* second transition state in the aqueous oxidation of the Si-Si bond of Si(OSiH3)(SiH3)2-SiH3 (a cluster model of silicon under its native oxide) by peracetic acid, 3 further explicit waters, etchant at 1 mol/L, multistep oxidation; at this point: Si-O forms, Si-Si breaks, O-O breaks and H transfer: ωB97M-V/SMD//B3LYP-D4 Si-Si Wiberg bond order (bond to the leaving group) 0.78, IAO charge on the central Si atom 0.72 e, net atomic charge of the leaving Si from IAO population analysis 0.33 e
* intermediate in the aqueous oxidation of the Si-Si bond of Si(SiH3)(PH2)(OH)-SiH3 (a cluster model of silicon with phosphorus) by HO2⁻, 3 further explicit waters, etchant at 1 mol/L, multistep oxidation; at this point: adduct: ωB97M-V/SMD//B3LYP-D4 Si-Si Wiberg bond order (bond to the leaving group) 0.91, IAO charge on the central Si atom 0.86 e, net atomic charge of the leaving Si from IAO population analysis 0.31 e
* first transition state in the aqueous cleavage of the Si-Si bond of SiH3-SiH3 (a cluster model of silicon) by OH⁻ with N(CH3)4⁺, 3 further explicit waters, etchant at 1 mol/L, its parts already together, associative path; at this point: Si-O forms: ωB97M-V/SMD//B3LYP-D4 Si-Si Wiberg bond order (bond to the leaving group) 1, IAO charge on the central Si atom 0.44 e, net atomic charge of the leaving Si from IAO population analysis 0.37 e, Si-O Wiberg bond order (forming bond) 0.16
* aqueous Si(SiH3)(SnH3)(OH)-SiH3, before any attack on the bond shown by the dash: ωB97M-V/SMD//B3LYP-D4 Si-Si Wiberg bond order (bond to the leaving group) 0.96, IAO charge on the central Si atom 0.45 e, net atomic charge of the leaving Si from IAO population analysis 0.36 e, highest occupied orbital eigenvalue εH -8.890 eV, E_LUMO (possibly a diffuse state) 0.671 eV